Calculated properties

| Crystal | Symmetry | Case | Functional | Remark | Result |
|---|---|---|---|---|---|
| substitutional F on one Al site 2.9 Å below the Al-terminated NiAl(100) surface | - | F does not stay on-site when relaxed | BEEF-vdW on rescaled rev-vdW-DF2 geometries | the same calculation in rev-vdW-DF2 missed its lab check on pure metals | energy of the impurity at this site relative to the same kind of site 5.7 Å deep (negative means more stable here) -0.97 eV |
| Ta | Im-3m | Se on Ta's site at the top of the slip by 1/2[1-11] on (110) | RPBE on r2SCAN geometries | not checked against measurements | segregation energy at the site closest to the fault plane (negative = bound) -0.543 eV |